{"compound": "GeSi2", "space_group": "P-3m1", "system": "at 1.5 GPa", "method": "SCAN", "theoretical min. direct gap [eV]": 1.597}
{"compound": "Nb4Cu", "space_group": "C2/m, no. 12", "method": "PBEsol", "volume per atom [Å³/atom]": 16.5}